Q: What does ωB97M-V/SMD//B3LYP-D4 with 12 explicit outer waters give for the aqueous equilibrium [Fe(H2O)6]³⁺ + C5H8NO2⁻ ⇌ [Fe(C5H9NO2)(OH)(H2O)4]²⁺ + H2O (ligand, in any protonation state: L-prolinate) (remark: this method missed its lab check; the method's mean absolute error on like measurements is 1.8 log units)?
A: The log10 of the association constant at 25 °C is 8.9 and the ΔG°_rxn(25 °C) is -50.9 kJ mol⁻¹.

Task: estimate the HISS result for a regular Ge-Ge bond near the Ge(001)/GeO<sub>2</sub> interface (nitrided GeO<sub>2</sub>) (1.1 Å into the Ge from interface 2, total charge +1, reaction: Ge-H-Ge → Ge-Ge + H on a nearby anion) (remark: one path at one site in one model; not checked against measurements).
Answer: forward activation energy 1.95 eV

Task: estimate the r²SCAN result for Co substituting for Ni at the Σ5 (310)[001] symmetric tilt grain boundary in CsCl-type NiAl (1.29 solute atoms per nm²) (remark: the solute's site lies off the boundary plane; the functionals differ on the solute's moment).
Answer: local magnetic moment on the Co solute 1.15 μB

Q: What does r2SCAN with semicore states give for an O atom (bonded to 2 In and 2 Ga at 1.88 to 2.37 Å) in amorphous indium-gallium oxide (1:1 In:Ga) (sample 3, generated by quenching, no defect introduced) (remark: such values missed their lab check; a learned potential made the glass)?
A: The ¹⁷O C_Q is -2.29 MHz.

Q: What does HSE06-D3//r2SCAN+rVV10 give for hydroxylated bixbyite Y<sub>2</sub>O<sub>3</sub>(111) (3.1 bridging OH per nm²) with adsorbed HfCl<sub>4</sub> (coverage 0.52 per nm², reacted: split into HfCl3 (on O and Y) and Cl (on Y), 1 Hf-Cl bond opened) (remark: not checked against measurements; other products may be lower)?
A: The ΔE<sub>ads</sub>, reactive, from the gas phase (exothermic < 0) is -5.77 eV.

Q: What does ωB97M-V//ωB97X-D3(BJ) give for the gas-phase dissociation CuCp(SMe2) → CuCp + Me2S (remark: not checked against measurements)?
A: The D_0 is 1.54 eV.

Q: What does rev-vdW-DF2 give for an antiparallel bilayer of WSi2N4 in AbBcBbA BaAcAaB stacking (sites labeled bottom to top, uppercase for anions and lowercase for cations) (remark: not checked against measurements; sensitive to the choice of valence shells)?
A: The spacing of the atomic planes bounding the van der Waals gap is 2.893 angstrom.

Q: What does RPBE//rev-vdW-DF2 give for HCHO(ads) → CH<sub>2</sub>(ads) + O(ads) on tetragonal MoSi<sub>2</sub>(110) (Mo/Si termination) (remark: not checked against measurements)?
A: The energy of reaction with all species adsorbed separately is -0.84 eV.

Q: What does PBEsol ΔSCF on r2SCAN+rVV10 geometries give for an N atom (in C2H6N; bonded to 2 C, and to 2 Mo of the surface) of the adsorbed product of the step SiMe3(NMe2) → SiMe3* + NMe2* on bare (110)-oriented molybdenum surface (adsorption density 0.89 nm⁻²) (remark: not checked against measurements; the product may have lower forms)?
A: The N 1s BE shift from N attached to 2 C and one Si in TMSDMA vapor, after addition of the adsorbate-free substrate's work function is -0.51 eV.

Task: estimate the HSE06 ΔSCF on r2SCAN geometries result for an In atom (neighbours O at 2.08, 2.11, 2.14, 2.16 and 2.24 Å; nearest metal In at 3.27 Å; 2.74 Å from the defect) at interstitial H (charge +1; as a hydroxyl; nearest metals In at 2.7 Å, In at 2.7 Å, In at 2.7 Å, In at 2.8 Å and In at 2.9 Å) in In<sub>2</sub>O<sub>3</sub> in the amorphous phase (remark: not checked against measurements; a learned potential made the glass; without the cell's charged background, about 0.2 eV higher per unit of positive charge).
Answer: E<sub>B</sub>(In 3d) − ⟨E<sub>B</sub>(In 3d, defect-free film)⟩ 0.36 eV

Q: What does LDA give for rs-GaN with 8.33 cation% Sc (relaxed lattice parameters and positions (zero stress), one Ga<sub>44</sub>Sc<sub>4</sub>N<sub>48</sub> SQS, no configurational averaging) (remark: the same calculation in HSE06 missed its lab check)?
A: The calculated bandgap (counting any defect levels) is 0.8 eV.

Task: estimate the transition-state theory on rev-vdW-DF2//r2SCAN+rVV10 result for the reaction Hf(OtBu)4 → C16H35HfO4* + H* (by C-H scission; Hf(OtBu)4 = tetrakis(tert-butoxo)hafnium) at a full inhibitor layer of butanethiol (bound by BuSH → C4H9* + S* + ½ H2; 2.7 per nm²) on W (110), bare (in-plane cell area 1.48 nm², pressure of the gas 10 Pa) (remark: not checked against measurements; an unconfirmed saddle; assumes that the H is carried off; the inhibitors move aside, over an unknown barrier; with estimated vibrations).
Answer: log10 of the site-normalised net rate (s⁻¹) at 150 °C, parallel reactions not considered -16.2, log10 of the site-normalised net rate (s⁻¹) at 250 °C, parallel reactions not considered -14.5 and log10 of the site-normalised net rate (s⁻¹) at 350 °C, parallel reactions not considered -13.3

Task: estimate the DD-PBE0 on HSE06 geometries result for the V<sub>O</sub>-V<sub>O</sub> complex in quartz (SiO<sub>2</sub>) (No. 154) (defect charge -1, electron spin 1/2, point symmetry ~C2).
Answer: N↑ − N↓ summed over all O atoms 0.24 electrons and N↑ − N↓ summed over all Si atoms 0.76 electrons

Task: estimate the harmonic transition-state theory on RPBE//rev-vdW-DF2 result for CO<sub>2</sub>* → CO* + O* on Co(0001).
Answer: log₁₀ of the forward rate constant k<sub>f</sub> (s⁻¹) at 200 °C 3.1, log₁₀ of the forward rate constant k<sub>f</sub> (s⁻¹) at 300 °C 4.5, log₁₀ of the forward rate constant k<sub>f</sub> (s⁻¹) at 400 °C 5.5, log₁₀(k_−1/s⁻¹), reverse step, per site with θ = 1 for each reacting adsorbate, T = 300 °C 1.6 and log10 of the reaction probability per gas-surface collision at 300 °C -10.1

Task: estimate the harmonic transition-state theory on r2SCAN+rVV10//rev-vdW-DF2 result for the reaction Ta(CH3)Cl2* → TaCl2* + CH3* on Si-terminated TaSi2(10-12) (remark: the same calculation in rev-vdW-DF2 missed its lab check on barriers; the surface itself rearranges).
Answer: log₁₀ of the forward rate constant k<sub>f</sub> (s⁻¹) at 200 °C 4.4, log₁₀ of the forward rate constant k<sub>f</sub> (s⁻¹) at 300 °C 6.0 and log₁₀ of the forward rate constant k<sub>f</sub> (s⁻¹) at 400 °C 7.1

Task: estimate the transition-state theory on rev-vdW-DF2//r2SCAN+rVV10 result for (cyclopentadienyl)tris(dimethylamido)hafnium adsorbed on a full inhibitor layer of trichloro(propyl)silane (bound by Si(nPr)Cl3 → SiC3H7Cl* + 2 Cl*; 1.3 per nm²), less one molecule per cell, on Ru (0001), bare (in-plane cell area 1.57 nm², pressure of the gas 10 Pa) (remark: not checked against measurements; the inhibitors move aside, over an unknown barrier; with estimated vibrations).
Answer: log10 of the equilibrium fractional coverage by the intact molecule at 250 °C, ignoring reactions 0.0

Task: estimate the ωB97X-D3(BJ) result for gaseous BMe(OEt)⁻ (singlet, anion of: ethoxo(methyl)boron).
Answer: ZPE 2.947 eV

Task: estimate the scalar-relativistic PBE0 result for an isolated neutral Sc–W atom pair (energy: CM frame, scattering: classical, potential: repulsive part, state: lowest found) (remark: not checked against measurements).
Answer: momentum-transfer cross section at 100 eV 4.06 Å², momentum-transfer cross section at 300 eV 2.61 Å², momentum-transfer cross section at 1000 eV 1.47 Å² and momentum-transfer cross section at 3000 eV 0.779 Å²

Q: What does harmonic transition-state theory on r2SCAN+rVV10//rev-vdW-DF2 give for the reaction SiH3N(C(CH3)(NCH(CH3)2))(CH(CH3)2)* → SiH2N(C(CH3)(NCH(CH3)2))(CH(CH3)2)* + H* on Si-terminated CoSi2(111) (remark: the same calculation in rev-vdW-DF2 missed its lab check on barriers)?
A: The log₁₀ of the forward rate constant k<sub>f</sub> (s⁻¹) at 200 °C is 9.2, the log₁₀ of the forward rate constant k<sub>f</sub> (s⁻¹) at 300 °C is 9.7, the log₁₀ of the forward rate constant k<sub>f</sub> (s⁻¹) at 400 °C is 10.0, the log₁₀(k_−1/s⁻¹), reverse step, per site with θ = 1 for each reacting adsorbate, T = 300 °C is -4.9 and the log10 of the reaction probability per gas-surface collision at 300 °C is -0.4.

Task: estimate the rev-vdW-DF2 result for the band of the Si-C stretch of CH bonded to C and Si (mixed with the motion of the slab's own bonds; 2 modes per cell) at the reacting site after the step C2H2(g) → C2H2* (at the two atoms of one dimer (bare Si and bare Si)) on Si(001)-2×1 with adsorbed H on all spectator sites (slab model with a cell area of 2.4 nm²) (remark: the product may have lower forms).
Answer: mean bond distance of the stretching bonds 1.908 angstrom

Task: estimate the TASK on r2SCAN geometries result for SnO<sub>2</sub> (P42/mnm) doped on the Sn site at an atomic ratio Ti/(Ti + Sn) = 2.08% (5.7×10²⁰ cm⁻³) (periodically repeated neutral dopants, lattice constants fixed at the undoped r2SCAN values, no SOC) (remark: not checked against measurements).
Answer: number of mobile carriers per dopant in the bands of the host 0.00

Q: What does r2SCAN+rVV10 give for hexafluorobutadiene adsorbed on fluorinated monoclinic HfO2(-111), with 18.3 F per nm² (molecularly adsorbed at 0.76 per nm²) (remark: the surface is metastable, as it has a lower form)?
A: The closest bonding distance of adsorbate F to surface Hf is 2.71 angstrom and the maximum change in C–F bond length upon adsorption is 0.038 angstrom.

Q: What does PBEsol on rescaled r2SCAN geometries give for an additional O atom in a-TiN (in one cell, at the highest saddle of the easiest endless path, with nearby atoms Ti 1.90, Ti 1.95, Ti 1.97, Ti 2.13 Å away, without zero-point energy) (remark: not checked against measurements; a most stable site has a host atom moved to another place, and a lower one may have been missed; for H in metallic glasses such barriers are mostly above the measured ones; a learned potential made the glass)?
A: The activation energy for diffusion Q<sub>d</sub> is 3.39 eV.

Task: estimate the LAK on r2SCAN geometries result for an O atom (bonded to 2 In and 1 Ga; to 1 In and 2 Ga without the defect; 1.96 Å from the defect) at an O vacancy (charge +2; the missing O was bonded to 2 In, 1 Ga and 1 Zn; nearest metals Zn at 1.9 Å, Ga at 2.0 Å, In at 2.3 Å, In at 3.1 Å and In at 3.6 Å) in a-InGaZnO<sub>4</sub> at a low density of 5.24 g/cm³ (remark: such values missed their lab check; a learned potential made the glass; includes a lasting rearrangement of the glass).
Answer: ¹⁷O C_Q 4.00 MHz

Task: estimate the RPBE//rev-vdW-DF2 result for Pt(CH2CHCH) adsorbed on Si-terminated PtSi(011) (axes b < a < c) (remark: the same calculation in rev-vdW-DF2 missed its lab check).
Answer: formation energy (reference species: Pt(s), CH<sub>4</sub>(g), H<sub>2</sub>(g)) 3.24 eV

Task: estimate the PW6B95-D3(BJ)//ωB97X-D3(BJ) result for the gas-phase ligand exchange MoCp2Cl2 + AlH3 → MoHCp2Cl + AlH2Cl (remark: not checked against measurements).
Answer: enthalpy of reaction at 298 K -112.2 kJ mol⁻¹

Q: What does PBEsol ΔSCF on r2SCAN geometries give for the O<sub>i</sub>-Ge<sub>Zr</sub> complex in baddeleyite (ZrO<sub>2</sub>) (charge 0, on the O site with 4 Zr at 2.15 to 2.27 Å, atom: O with 1 O at 1.44 Å, 1 Ge at 1.91 Å and 2 Zr at 2.26 to 2.66 Å, part of the defect) (remark: such values missed their lab check)?
A: The O 1s BE shift referenced to the mean over O sites in the pristine host is 2.72 eV.

Q: What does PBE0-D3(BJ)/SMD//B3LYP-D4 with 12 explicit outer waters give for the aqueous equilibrium [P(OH)4]⁺ ⇌ [PO(OH)3] + H⁺ (remark: the same calculation in ωB97M-V/SMD missed its lab check; the method's mean absolute error on like measurements is 2.2 log units; a structure keeps a stray imaginary mode; a species often fell apart among outer waters)?
A: The dissociation constant (pKa, 25 °C) is 0.3.

Q: What does HSE give for oxygen vacancy (V_O) in amorphous indium gallium oxide with In:Ga = 2:1 (180-atom supercell, sample 5, E<sub>F</sub> at the CBM, referenced to ½O<sub>2</sub>) (remark: a learned potential made the glass; not checked against measurements; corrected for the glass's own relaxation)?
A: The defect formation energy at the lowest-energy site, q = +2 is 1.10 eV.

Task: estimate the r2SCAN+rVV10 with HSE06 band edges result for the W<sub>i</sub> defect in ZnTe (growth conditions chosen to minimise the dopant's formation energy, W chemical potential 0 eV referenced to the element) (remark: a lower state may be missing; an unsure finite-size correction; not checked against measurements).
Answer: formation energy (charge +3, Fermi level at VBM) 3.26 eV

Task: estimate the HSE06 at r2SCAN's lattice result for C on Al's site next to C on Al's site in alpha-Al2O3 (R-3c) (charge -4, C1 symmetry, local vibrational mode: the 3rd highest of 5, mainly a stretch of O-C) (remark: its lab check passed, but had no case like this).
Answer: vibrational frequency in the harmonic approximation 1181 cm-1

Q: What does HSE06 (partly with r2SCAN force constants) + T-matrix and Boltzmann transport give for the Au<sub>In</sub> defect in InP (1×10^20 uncharged defects per cm³, each with 2 unpaired electrons) (remark: the same calculation in r2SCAN missed its lab check; leaves out scattering by the defect's spin or reorientation; from a small supercell, whose images affect the defect strongly)?
A: The mean inverse phonon lifetime at 0.5 THz from defect-induced force-constant changes alone is 12 ns⁻¹, the mean inverse phonon lifetime at 1 THz from defect-induced force-constant changes alone is 210 ns⁻¹, the mean inverse phonon lifetime at 1.5 THz from defect-induced force-constant changes alone is 57 ns⁻¹, the mean inverse phonon lifetime at 2 THz from defect-induced force-constant changes alone is 53 ns⁻¹ and the mean inverse phonon lifetime at 3 THz from defect-induced force-constant changes alone is 37 ns⁻¹.